Simulation summary

monoclinic Cd<sub>2</sub>ZnTe<sub>3</sub> (space group #9), conduction electrons by r2SCAN+SOC → thermoelectric power (TEP) at 300 K with doping of 1e+18 per cubic centimetre -201 μV/K, thermoelectric power (TEP) at 300 K with doping of 1e+19 per cubic centimetre -66 μV/K